{"compound": "intermetallic AgZnGa(11-20) surface", "space_group": "P3m1", "system": "8.8 Å film", "method": "DFT-HSE06", "remark": "doubtful: it includes the strain energy of another functional's geometry", "surface energy [J/m²]": 0.74}